Relaxed structures from a DFT study of Zr(CH3CH(CH2)CH3)CpCl2 adsorbed on Al-terminated D023-ZrAl3(110)

They can include metastable forms and reference structures, such as a clean host or a free molecule. Learned potentials proposed many of the starting structures, and made any amorphous part.

A slab (Al110C9Cl2H14Zr31), relaxed in rev-vdW-DF2 with the first 80 atoms held:
166
Lattice="16.5987 0 0 -7.5872 14.7631 0 0 0 27.5" pbc="T T F"
Al 8.299 0 6
Al 15.389 0.738 6
Al 5.881 1.476 6
Al 12.971 2.215 6
Al 3.462 2.953 6
Al 10.552 3.691 6
Al 1.044 4.429 6
Al 8.134 5.167 6
Al -1.375 5.905 6
Al 5.715 6.643 6
Al -3.794 7.382 6
Al 3.296 8.12 6
Al 10.386 8.858 6
Al 0.878 9.596 6
Al 7.968 10.334 6
Al -1.541 11.072 6
Al 5.549 11.81 6
Al -3.959 12.549 6
Al 3.131 13.287 6
Al -6.378 14.025 6
Al 3.546 0.37 7.417
Zr 10.692 1.2 7.417
Zr 1.07 1.753 7.417
Al 8.216 2.583 7.417
Al -1.292 3.323 7.417
Zr 5.854 4.153 7.417
Zr 12.831 4.705 7.417
Al 3.379 5.535 7.417
Al 10.47 6.275 7.417
Zr 1.017 7.105 7.417
Zr 7.994 7.658 7.417
Al -1.458 8.488 7.417
Al 5.633 9.228 7.417
Zr -3.82 10.058 7.417
Zr 3.157 10.611 7.417
Al 10.303 11.441 7.417
Al 0.796 12.181 7.417
Zr 7.942 13.011 7.417
Zr -1.68 13.563 7.417
Al 5.466 14.393 7.417
Al 8.299 0 8.834
Al 15.389 0.738 8.834
Al 5.881 1.476 8.834
Al 12.971 2.215 8.834
Al 3.462 2.953 8.834
Al 10.552 3.691 8.834
Al 1.044 4.429 8.834
Al 8.134 5.167 8.834
Al -1.375 5.905 8.834
Al 5.715 6.643 8.834
Al -3.794 7.382 8.834
Al 3.296 8.12 8.834
Al 10.386 8.858 8.834
Al 0.878 9.596 8.834
Al 7.968 10.334 8.834
Al -1.541 11.072 8.834
Al 5.549 11.81 8.834
Al -3.959 12.549 8.834
Al 3.131 13.287 8.834
Al -6.378 14.025 8.834
Zr 3.488 0.276 10.25
Al 10.634 1.106 10.25
Al 1.127 1.846 10.25
Zr 8.273 2.676 10.25
Zr -1.349 3.229 10.25
Al 5.797 4.059 10.25
Al 12.889 4.799 10.25
Zr 3.436 5.629 10.25
Zr 10.413 6.182 10.25
Al 0.96 7.012 10.25
Al 8.051 7.752 10.25
Zr -1.401 8.582 10.25
Zr 5.576 9.134 10.25
Al -3.877 9.964 10.25
Al 3.214 10.704 10.25
Zr 10.36 11.534 10.25
Zr 0.738 12.087 10.25
Al 7.885 12.917 10.25
Al -1.623 13.657 10.25
Zr 5.523 14.487 10.25
Al 8.301 0.002 11.584
Al 5.883 1.478 11.582
Al 3.466 2.954 11.582
Al 1.045 4.426 11.578
Al -1.38 5.904 11.572
Al 12.799 7.388 11.592
Al 10.392 8.852 11.564
Al 7.972 10.332 11.56
Al 5.548 11.813 11.577
Al 3.13 13.293 11.582
Al 15.365 0.756 11.72
Al 12.982 2.209 11.722
Al 10.536 3.704 11.726
Al 8.152 5.158 11.725
Al 5.702 6.651 11.721
Al 3.323 8.104 11.72
Al 0.886 9.592 11.678
Al -1.532 11.061 11.702
Al -3.98 12.555 11.715
Al -6.38 14.027 11.694
Zr 1.073 1.769 13.046
Zr 1.018 7.079 13.043
Zr 8.007 7.678 13.047
Zr 3.177 10.626 13.04
Zr 7.918 13.005 13.037
Zr -1.683 13.568 13.043
Zr 10.681 1.195 13.055
Zr 5.851 4.14 13.053
Zr 12.841 4.73 13.052
Zr -3.82 10.055 13.125
Al 3.483 0.266 13.438
Al 8.263 2.664 13.418
Al -1.34 3.246 13.402
Al 3.433 5.607 13.408
Al 10.436 6.224 13.409
Al -1.369 8.597 13.389
Al 5.586 9.147 13.413
Al 10.356 11.556 13.383
Al 0.742 12.092 13.387
Al 5.505 14.477 13.406
Al 5.872 1.459 14.23
Al 3.465 2.948 14.23
Al 1.049 4.422 14.231
Al -1.362 5.899 14.205
Al -3.765 7.403 14.247
Al 10.352 8.898 14.205
Al 7.95 10.352 14.193
Al 5.543 11.817 14.228
Al 3.124 13.292 14.232
Al 0.697 14.751 14.233
Al 0.944 9.57 14.462
Al -6.426 14.046 14.496
Al 15.365 0.751 14.554
Al 12.976 2.22 14.555
Al 10.542 3.715 14.564
Al 8.152 5.17 14.564
Al 5.717 6.647 14.557
Al 3.319 8.104 14.555
Al -1.539 11.12 14.594
Al -3.942 12.54 14.677
H 10.147 10.918 16.235
H 12.717 6.391 16.443
H 9.984 9.145 16.364
Zr -3.909 9.747 16.498
Cl -1.345 10.835 16.834
C 10.416 10.052 16.873
H -1.546 7.68 16.984
Cl -4.121 12.377 16.984
C 12.846 7.255 17.097
H 7.787 10.953 17.263
C -2.514 7.871 17.446
H 7.828 9.172 17.36
H 10.787 7.517 17.916
C 11.838 7.793 17.937
C 8.097 10.1 17.892
C 9.605 10.167 18.18
H 9.71 12.336 18.344
C -2.765 8.747 18.533
C -4.148 8.71 18.827
H 9.842 9.305 18.829
H 7.508 10.141 18.822
H -2.026 9.363 19.038
C 9.923 11.446 18.959
H -5.62 11.502 19.259
H -4.651 9.293 19.593
H 9.303 11.506 19.866

A slab (Al110C9Cl2H14Zr31), relaxed in rev-vdW-DF2 with the first 80 atoms held:
166
Lattice="16.5987 0 0 -7.5872 14.7631 0 0 0 27.5" pbc="T T F"
Al 8.299 0 6
Al 15.389 0.738 6
Al 5.881 1.476 6
Al 12.971 2.215 6
Al 3.462 2.953 6
Al 10.552 3.691 6
Al 1.044 4.429 6
Al 8.134 5.167 6
Al -1.375 5.905 6
Al 5.715 6.643 6
Al -3.794 7.382 6
Al 3.296 8.12 6
Al 10.386 8.858 6
Al 0.878 9.596 6
Al 7.968 10.334 6
Al -1.541 11.072 6
Al 5.549 11.81 6
Al -3.959 12.549 6
Al 3.131 13.287 6
Al -6.378 14.025 6
Al 3.546 0.37 7.417
Zr 10.692 1.2 7.417
Zr 1.07 1.753 7.417
Al 8.216 2.583 7.417
Al -1.292 3.323 7.417
Zr 5.854 4.153 7.417
Zr 12.831 4.705 7.417
Al 3.379 5.535 7.417
Al 10.47 6.275 7.417
Zr 1.017 7.105 7.417
Zr 7.994 7.658 7.417
Al -1.458 8.488 7.417
Al 5.633 9.228 7.417
Zr -3.82 10.058 7.417
Zr 3.157 10.611 7.417
Al 10.303 11.441 7.417
Al 0.796 12.181 7.417
Zr 7.942 13.011 7.417
Zr -1.68 13.563 7.417
Al 5.466 14.393 7.417
Al 8.299 0 8.834
Al 15.389 0.738 8.834
Al 5.881 1.476 8.834
Al 12.971 2.215 8.834
Al 3.462 2.953 8.834
Al 10.552 3.691 8.834
Al 1.044 4.429 8.834
Al 8.134 5.167 8.834
Al -1.375 5.905 8.834
Al 5.715 6.643 8.834
Al -3.794 7.382 8.834
Al 3.296 8.12 8.834
Al 10.386 8.858 8.834
Al 0.878 9.596 8.834
Al 7.968 10.334 8.834
Al -1.541 11.072 8.834
Al 5.549 11.81 8.834
Al -3.959 12.549 8.834
Al 3.131 13.287 8.834
Al -6.378 14.025 8.834
Zr 3.488 0.276 10.25
Al 10.634 1.106 10.25
Al 1.127 1.846 10.25
Zr 8.273 2.676 10.25
Zr -1.349 3.229 10.25
Al 5.797 4.059 10.25
Al 12.889 4.799 10.25
Zr 3.436 5.629 10.25
Zr 10.413 6.182 10.25
Al 0.96 7.012 10.25
Al 8.051 7.752 10.25
Zr -1.401 8.582 10.25
Zr 5.576 9.134 10.25
Al -3.877 9.964 10.25
Al 3.214 10.704 10.25
Zr 10.36 11.534 10.25
Zr 0.738 12.087 10.25
Al 7.885 12.917 10.25
Al -1.623 13.657 10.25
Zr 5.523 14.487 10.25
Al 10.388 8.857 11.54
Al 8.295 0 11.576
Al 5.878 1.48 11.581
Al 3.464 2.954 11.582
Al 1.044 4.434 11.582
Al -1.366 5.908 11.581
Al -3.789 7.377 11.576
Al 5.555 11.81 11.609
Al 3.137 13.285 11.565
Al 15.369 0.73 11.704
Al 12.967 2.219 11.672
Al 10.528 3.709 11.715
Al 8.146 5.157 11.713
Al 5.703 6.658 11.715
Al 3.321 8.118 11.725
Al 0.87 9.608 11.72
Al 7.963 10.333 11.656
Al -1.513 11.06 11.715
Al -3.96 12.55 11.692
Al -6.375 14.008 11.71
Zr 10.662 1.197 13.027
Zr 5.846 4.153 13.05
Zr 12.843 4.723 13.041
Zr 8.021 7.667 13.031
Zr -3.807 10.034 13.036
Zr -1.669 13.576 13.04
Zr 1.069 1.759 13.058
Zr 1.023 7.102 13.052
Zr 3.175 10.647 13.053
Zr 7.931 12.956 13.116
Al 5.507 14.486 13.327
Al 3.497 0.289 13.409
Al 8.251 2.664 13.395
Al -1.349 3.234 13.42
Al 3.435 5.633 13.413
Al 10.426 6.179 13.407
Al -1.394 8.567 13.41
Al 5.647 9.243 13.351
Al 10.359 11.469 13.398
Al 0.746 12.108 13.406
Al 8.286 0.015 14.229
Al 5.874 1.483 14.23
Al 3.458 2.955 14.232
Al 1.042 4.43 14.233
Al -1.363 5.908 14.229
Al -3.773 7.374 14.225
Al 10.434 8.811 14.156
Al 3.094 13.319 14.201
Al 12.906 2.234 14.442
Al 5.502 11.904 14.395
Al 10.526 3.697 14.55
Al 8.135 5.162 14.541
Al 5.713 6.699 14.537
Al 8.03 10.27 14.521
Al -3.933 12.533 14.47
Al -6.402 14.035 14.514
Al 15.411 0.732 14.574
Al 3.35 8.153 14.558
Al 0.888 9.612 14.553
Al -1.52 11.066 14.551
H 8.108 7.83 16.163
H 6.493 9.669 16.329
Zr 7.999 12.7 16.349
C 7.567 9.865 16.515
H 10.285 9.082 16.632
Cl 14.595 0.388 16.723
H -5.462 13.927 16.686
Cl 5.511 12.225 16.812
H 10.771 11.254 16.893
C 8.189 8.539 17.013
C -6.286 13.432 17.203
C 9.666 8.576 17.398
H 7.522 10.562 17.374
C 10.177 12.018 17.391
H 10.059 7.553 17.508
H 6.303 7.822 17.851
C -7.188 14.08 18.084
H 0.271 0.39 18.173
C 7.353 7.953 18.157
H 9.848 9.1 18.349
C 9.21 11.825 18.411
H 7.743 6.97 18.469
H 8.902 10.874 18.832
C 8.711 13.091 18.809
H 7.363 8.616 19.038
H 7.932 13.268 19.548

A slab (Al110C9Cl2H14Zr31), relaxed in rev-vdW-DF2 with the first 80 atoms held:
166
Lattice="16.5987 0 0 -7.5872 14.7631 0 0 0 27.5" pbc="T T F"
Al 8.299 0 6
Al 15.389 0.738 6
Al 5.881 1.476 6
Al 12.971 2.215 6
Al 3.462 2.953 6
Al 10.552 3.691 6
Al 1.044 4.429 6
Al 8.134 5.167 6
Al -1.375 5.905 6
Al 5.715 6.643 6
Al -3.794 7.382 6
Al 3.296 8.12 6
Al 10.386 8.858 6
Al 0.878 9.596 6
Al 7.968 10.334 6
Al -1.541 11.072 6
Al 5.549 11.81 6
Al -3.959 12.549 6
Al 3.131 13.287 6
Al -6.378 14.025 6
Al 3.546 0.37 7.417
Zr 10.692 1.2 7.417
Zr 1.07 1.753 7.417
Al 8.216 2.583 7.417
Al -1.292 3.323 7.417
Zr 5.854 4.153 7.417
Zr 12.831 4.705 7.417
Al 3.379 5.535 7.417
Al 10.47 6.275 7.417
Zr 1.017 7.105 7.417
Zr 7.994 7.658 7.417
Al -1.458 8.488 7.417
Al 5.633 9.228 7.417
Zr -3.82 10.058 7.417
Zr 3.157 10.611 7.417
Al 10.303 11.441 7.417
Al 0.796 12.181 7.417
Zr 7.942 13.011 7.417
Zr -1.68 13.563 7.417
Al 5.466 14.393 7.417
Al 8.299 0 8.834
Al 15.389 0.738 8.834
Al 5.881 1.476 8.834
Al 12.971 2.215 8.834
Al 3.462 2.953 8.834
Al 10.552 3.691 8.834
Al 1.044 4.429 8.834
Al 8.134 5.167 8.834
Al -1.375 5.905 8.834
Al 5.715 6.643 8.834
Al -3.794 7.382 8.834
Al 3.296 8.12 8.834
Al 10.386 8.858 8.834
Al 0.878 9.596 8.834
Al 7.968 10.334 8.834
Al -1.541 11.072 8.834
Al 5.549 11.81 8.834
Al -3.959 12.549 8.834
Al 3.131 13.287 8.834
Al -6.378 14.025 8.834
Zr 3.488 0.276 10.25
Al 10.634 1.106 10.25
Al 1.127 1.846 10.25
Zr 8.273 2.676 10.25
Zr -1.349 3.229 10.25
Al 5.797 4.059 10.25
Al 12.889 4.799 10.25
Zr 3.436 5.629 10.25
Zr 10.413 6.182 10.25
Al 0.96 7.012 10.25
Al 8.051 7.752 10.25
Zr -1.401 8.582 10.25
Zr 5.576 9.134 10.25
Al -3.877 9.964 10.25
Al 3.214 10.704 10.25
Zr 10.36 11.534 10.25
Zr 0.738 12.087 10.25
Al 7.885 12.917 10.25
Al -1.623 13.657 10.25
Zr 5.523 14.487 10.25
Al 8.307 -0.001 11.607
Al 5.89 1.478 11.559
Al 3.462 2.953 11.578
Al 1.043 4.435 11.581
Al -1.375 5.907 11.582
Al -3.794 7.384 11.581
Al 10.388 8.856 11.582
Al 7.971 10.331 11.58
Al 5.548 11.809 11.564
Al 3.127 13.293 11.582
Al 15.392 0.737 11.693
Al 12.979 2.201 11.703
Al 10.529 3.69 11.715
Al 8.146 5.158 11.717
Al 5.695 6.657 11.72
Al 3.309 8.111 11.72
Al 0.86 9.608 11.724
Al -1.522 11.067 11.723
Al -3.972 12.557 11.718
Al -6.353 14.011 11.716
Zr 1.085 1.768 13.039
Zr 5.838 4.15 13.044
Zr 12.824 4.71 13.042
Zr 7.998 7.667 13.049
Zr 3.167 10.626 13.047
Zr 7.945 12.986 13.043
Zr -1.671 13.587 13.043
Zr 10.701 1.189 13.114
Zr 1.005 7.099 13.053
Zr -3.822 10.047 13.053
Al 3.49 0.287 13.404
Al 8.24 2.639 13.366
Al -1.35 3.232 13.412
Al 3.42 5.619 13.409
Al 10.417 6.201 13.405
Al -1.41 8.574 13.419
Al 5.584 9.141 13.405
Al 10.359 11.515 13.409
Al 0.763 12.142 13.407
Al 5.553 14.494 13.437
Al 5.838 1.496 14.191
Al 3.452 2.963 14.228
Al 1.037 4.434 14.23
Al -1.385 5.898 14.232
Al 12.805 7.371 14.23
Al 10.387 8.855 14.232
Al 7.975 10.325 14.23
Al 5.565 11.793 14.192
Al 3.17 13.285 14.224
Al 8.281 0.024 14.346
Al 15.443 0.722 14.486
Al 10.518 3.695 14.535
Al 8.133 5.155 14.541
Al -6.358 14.013 14.55
Al 12.955 2.26 14.617
Al 5.701 6.648 14.558
Al 3.302 8.121 14.556
Al 0.87 9.621 14.558
Al -1.519 11.086 14.559
Al -3.953 12.555 14.552
Cl 8.193 0.301 16.63
H 3.239 12.191 16.629
Zr 10.801 0.696 16.717
H 5.647 13.443 16.812
Cl 12.955 2.247 16.906
H 9.782 2.948 17.007
C 3.494 13.009 17.301
H 7.361 3.059 17.35
C 4.771 13.629 17.433
C 10 2.405 17.971
H 8.074 4.427 18.241
C 7.693 3.397 18.344
C 2.646 13.544 18.306
H 10.858 2.934 18.416
H 1.608 13.272 18.467
C 4.701 14.528 18.528
H 13.1 0.389 18.889
C 8.785 2.479 18.908
H 8.335 1.474 19.018
H 6.812 3.424 19.006
C 3.386 14.488 19.059
H 10.605 0.299 19.904
C 9.203 2.95 20.305
H 9.592 3.98 20.263
H 9.997 2.315 20.73
H 8.351 2.935 21.002

A slab (Al110C9Cl2H14Zr31), relaxed in rev-vdW-DF2 with the first 80 atoms held:
166
Lattice="16.5987 0 0 -7.5872 14.7631 0 0 0 27.5" pbc="T T F"
Al 8.299 0 6
Al 15.389 0.738 6
Al 5.881 1.476 6
Al 12.971 2.215 6
Al 3.462 2.953 6
Al 10.552 3.691 6
Al 1.044 4.429 6
Al 8.134 5.167 6
Al -1.375 5.905 6
Al 5.715 6.643 6
Al -3.794 7.382 6
Al 3.296 8.12 6
Al 10.386 8.858 6
Al 0.878 9.596 6
Al 7.968 10.334 6
Al -1.541 11.072 6
Al 5.549 11.81 6
Al -3.959 12.549 6
Al 3.131 13.287 6
Al -6.378 14.025 6
Al 3.546 0.37 7.417
Zr 10.692 1.2 7.417
Zr 1.07 1.753 7.417
Al 8.216 2.583 7.417
Al -1.292 3.323 7.417
Zr 5.854 4.153 7.417
Zr 12.831 4.705 7.417
Al 3.379 5.535 7.417
Al 10.47 6.275 7.417
Zr 1.017 7.105 7.417
Zr 7.994 7.658 7.417
Al -1.458 8.488 7.417
Al 5.633 9.228 7.417
Zr -3.82 10.058 7.417
Zr 3.157 10.611 7.417
Al 10.303 11.441 7.417
Al 0.796 12.181 7.417
Zr 7.942 13.011 7.417
Zr -1.68 13.563 7.417
Al 5.466 14.393 7.417
Al 8.299 0 8.834
Al 15.389 0.738 8.834
Al 5.881 1.476 8.834
Al 12.971 2.215 8.834
Al 3.462 2.953 8.834
Al 10.552 3.691 8.834
Al 1.044 4.429 8.834
Al 8.134 5.167 8.834
Al -1.375 5.905 8.834
Al 5.715 6.643 8.834
Al -3.794 7.382 8.834
Al 3.296 8.12 8.834
Al 10.386 8.858 8.834
Al 0.878 9.596 8.834
Al 7.968 10.334 8.834
Al -1.541 11.072 8.834
Al 5.549 11.81 8.834
Al -3.959 12.549 8.834
Al 3.131 13.287 8.834
Al -6.378 14.025 8.834
Zr 3.488 0.276 10.25
Al 10.634 1.106 10.25
Al 1.127 1.846 10.25
Zr 8.273 2.676 10.25
Zr -1.349 3.229 10.25
Al 5.797 4.059 10.25
Al 12.889 4.799 10.25
Zr 3.436 5.629 10.25
Zr 10.413 6.182 10.25
Al 0.96 7.012 10.25
Al 8.051 7.752 10.25
Zr -1.401 8.582 10.25
Zr 5.576 9.134 10.25
Al -3.877 9.964 10.25
Al 3.214 10.704 10.25
Zr 10.36 11.534 10.25
Zr 0.738 12.087 10.25
Al 7.885 12.917 10.25
Al -1.623 13.657 10.25
Zr 5.523 14.487 10.25
Al 5.88 1.474 11.581
Al 3.457 2.952 11.581
Al 1.045 4.427 11.582
Al -1.372 5.902 11.577
Al -3.792 7.384 11.563
Al 10.379 8.864 11.613
Al 7.974 10.331 11.57
Al 5.551 11.802 11.581
Al 3.131 13.286 11.58
Al 0.708 14.76 11.582
Al 15.375 0.746 11.72
Al 12.992 2.2 11.718
Al 10.549 3.693 11.698
Al 8.153 5.171 11.715
Al 5.709 6.662 11.713
Al 3.31 8.11 11.717
Al 0.859 9.606 11.719
Al -1.524 11.066 11.716
Al -3.976 12.559 11.718
Al -6.362 14.014 11.723
Zr 10.684 1.184 13.044
Zr 5.846 4.153 13.035
Zr 12.845 4.714 13.041
Zr 1.009 7.094 13.047
Zr -3.822 10.042 13.035
Zr 1.076 1.76 13.053
Zr 8.009 7.667 13.133
Zr 3.155 10.625 13.05
Zr 7.929 12.995 13.052
Zr -1.68 13.573 13.053
Al 5.571 9.156 13.326
Al 3.492 0.284 13.418
Al 8.264 2.675 13.42
Al -1.336 3.243 13.403
Al 3.419 5.609 13.388
Al -1.403 8.568 13.407
Al 10.331 11.484 13.36
Al 0.742 12.104 13.413
Al 5.513 14.474 13.409
Al 10.421 6.184 13.495
Al 8.293 0.003 14.231
Al 5.88 1.486 14.23
Al 3.469 2.957 14.229
Al 1.044 4.428 14.233
Al -1.37 5.902 14.225
Al -3.772 7.38 14.195
Al 7.921 10.332 14.21
Al 5.533 11.82 14.228
Al 3.125 13.291 14.231
Al 10.427 8.878 14.359
Al 12.988 2.207 14.55
Al 10.576 3.663 14.501
Al 5.692 6.66 14.518
Al 3.299 8.113 14.538
Al 15.383 0.74 14.555
Al 0.867 9.601 14.555
Al -1.543 11.063 14.552
Al -3.994 12.533 14.551
Al -6.372 13.998 14.559
Al 8.064 5.152 14.657
H 5.681 9.313 16.288
H 10.741 6.177 16.46
Cl 10.36 9.394 16.659
Zr 8.408 7.704 16.828
Cl 7.767 5.167 16.963
H 13.115 6.231 17.11
C 6.282 9.028 17.15
H 11.822 4.13 17.306
H 7.686 10.756 17.384
H 12.379 7.825 17.451
C 10.98 6.131 17.562
C 12.368 6.761 17.726
H 5.423 7.04 17.71
C 7.327 9.79 17.735
H 10.098 4.128 17.78
C 11.06 4.641 17.919
C 6.138 7.837 17.907
C 9.897 6.869 18.365
H 12.687 6.684 18.779
C 7.823 9.071 18.854
H 11.35 4.53 18.976
H 10.329 7.694 18.954
C 7.088 7.866 18.962
H 9.392 6.191 19.069
H 8.64 9.381 19.5
H 7.239 7.089 19.707

A slab (Al110C9Cl2H14Zr31), relaxed in rev-vdW-DF2 with the first 80 atoms held:
166
Lattice="16.5987 0 0 -7.5872 14.7631 0 0 0 27.5" pbc="T T F"
Al 8.299 0 6
Al 15.389 0.738 6
Al 5.881 1.476 6
Al 12.971 2.215 6
Al 3.462 2.953 6
Al 10.552 3.691 6
Al 1.044 4.429 6
Al 8.134 5.167 6
Al -1.375 5.905 6
Al 5.715 6.643 6
Al -3.794 7.382 6
Al 3.296 8.12 6
Al 10.386 8.858 6
Al 0.878 9.596 6
Al 7.968 10.334 6
Al -1.541 11.072 6
Al 5.549 11.81 6
Al -3.959 12.549 6
Al 3.131 13.287 6
Al -6.378 14.025 6
Al 3.546 0.37 7.417
Zr 10.692 1.2 7.417
Zr 1.07 1.753 7.417
Al 8.216 2.583 7.417
Al -1.292 3.323 7.417
Zr 5.854 4.153 7.417
Zr 12.831 4.705 7.417
Al 3.379 5.535 7.417
Al 10.47 6.275 7.417
Zr 1.017 7.105 7.417
Zr 7.994 7.658 7.417
Al -1.458 8.488 7.417
Al 5.633 9.228 7.417
Zr -3.82 10.058 7.417
Zr 3.157 10.611 7.417
Al 10.303 11.441 7.417
Al 0.796 12.181 7.417
Zr 7.942 13.011 7.417
Zr -1.68 13.563 7.417
Al 5.466 14.393 7.417
Al 8.299 0 8.834
Al 15.389 0.738 8.834
Al 5.881 1.476 8.834
Al 12.971 2.215 8.834
Al 3.462 2.953 8.834
Al 10.552 3.691 8.834
Al 1.044 4.429 8.834
Al 8.134 5.167 8.834
Al -1.375 5.905 8.834
Al 5.715 6.643 8.834
Al -3.794 7.382 8.834
Al 3.296 8.12 8.834
Al 10.386 8.858 8.834
Al 0.878 9.596 8.834
Al 7.968 10.334 8.834
Al -1.541 11.072 8.834
Al 5.549 11.81 8.834
Al -3.959 12.549 8.834
Al 3.131 13.287 8.834
Al -6.378 14.025 8.834
Zr 3.488 0.276 10.25
Al 10.634 1.106 10.25
Al 1.127 1.846 10.25
Zr 8.273 2.676 10.25
Zr -1.349 3.229 10.25
Al 5.797 4.059 10.25
Al 12.889 4.799 10.25
Zr 3.436 5.629 10.25
Zr 10.413 6.182 10.25
Al 0.96 7.012 10.25
Al 8.051 7.752 10.25
Zr -1.401 8.582 10.25
Zr 5.576 9.134 10.25
Al -3.877 9.964 10.25
Al 3.214 10.704 10.25
Zr 10.36 11.534 10.25
Zr 0.738 12.087 10.25
Al 7.885 12.917 10.25
Al -1.623 13.657 10.25
Zr 5.523 14.487 10.25
Al 7.978 10.33 11.527
Al 8.3 0.001 11.585
Al 5.884 1.474 11.582
Al 3.465 2.951 11.58
Al 1.046 4.422 11.578
Al -1.377 5.903 11.56
Al -3.793 7.395 11.591
Al 5.547 11.81 11.575
Al 3.128 13.294 11.581
Al 15.364 0.758 11.718
Al 12.981 2.21 11.722
Al 10.534 3.709 11.727
Al 8.152 5.166 11.725
Al 5.704 6.651 11.721
Al 3.323 8.103 11.719
Al 10.395 8.865 11.673
Al 0.888 9.59 11.676
Al -1.532 11.064 11.695
Al -3.98 12.553 11.714
Al -6.378 14.022 11.693
Zr 1.074 1.758 13.048
Zr 1.024 7.074 13.04
Zr 3.173 10.626 13.038
Zr 7.91 13.011 13.028
Zr 10.677 1.198 13.053
Zr 5.852 4.137 13.052
Zr 12.841 4.732 13.051
Zr 8.007 7.689 13.051
Zr -3.806 10.044 13.087
Zr -1.691 13.557 13.06
Al 10.335 11.505 13.312
Al 8.263 2.666 13.418
Al -1.34 3.238 13.399
Al 3.436 5.604 13.409
Al 10.439 6.267 13.445
Al -1.36 8.585 13.367
Al 5.571 9.138 13.407
Al 0.74 12.091 13.395
Al 5.5 14.482 13.405
Al 3.476 0.248 13.467
Al 7.905 10.367 14.125
Al 5.872 1.456 14.23
Al 3.464 2.942 14.228
Al 1.054 4.414 14.229
Al -1.347 5.883 14.185
Al -3.763 7.387 14.241
Al 5.529 11.829 14.224
Al 3.119 13.295 14.231
Al 0.696 14.754 14.235
Al 10.349 8.949 14.526
Al 0.941 9.567 14.457
Al -6.432 14.01 14.49
Al 15.362 0.748 14.554
Al 12.974 2.223 14.555
Al 10.544 3.723 14.563
Al 8.153 5.177 14.557
Al 5.724 6.646 14.554
Al 3.315 8.102 14.555
Al -1.55 11.099 14.567
Al -3.986 12.477 14.681
H 10.022 10.861 16.141
H 13.226 6.243 16.425
Zr -3.86 9.561 16.376
H 7.954 9.586 16.357
C 10.092 9.806 16.464
Cl -1.417 10.682 16.809
H 8.804 7.309 16.913
Cl -4.284 12.116 17.002
C -3.487 7.11 17.074
C 8.735 9.479 17.145
H 10.793 9.861 17.34
H -1.386 7.828 17.35
H 10.923 7.091 17.473
C -2.437 7.891 17.624
C 11.898 7.513 17.689
C 8.577 8.062 17.685
H 8.45 11.544 17.803
H 7.539 7.896 18.011
C 8.415 10.526 18.219
H 9.225 7.886 18.559
C -2.999 8.746 18.612
H 7.411 10.36 18.641
C 12.205 8.511 18.653
H 9.142 10.475 19.047
H -2.456 9.469 19.215
H 11.497 9.01 19.311
